We ran DD-RSH-CAM on K$_\text{i}$ in Al$_2$SbAs (space group P$\bar{4}$m2) (ordered alloy) and found that its d$_{min}$(K–Al), q = +1 is 2.82 Å.